Simulation summary

PBEsol gives trigonal InNiAu₂Cu (P3m1) (in the unit cell of CuAu₂AgIn) an average nearest-neighbor distance of 2.639 Å and an average distance from the Ni site to its 8 nearest neighbors of 2.832 Å.

HSE06 gives cubic Pd₇Te (Fm3̄m) an average DOS within approximately ±0.2 eV of the Fermi level of 0.846 states/eV per atom.

SevenNet-l3i5+D3(BJ) (machine-learned potential) gives monoclinic AlSeI (C2/m) a cell volume per atom of 32.0 A^3/atom.

PBEsol gives monoclinic Cd₂SrRbKS₄ (Cm) a cell volume per atom of 27.3 A^3/atom.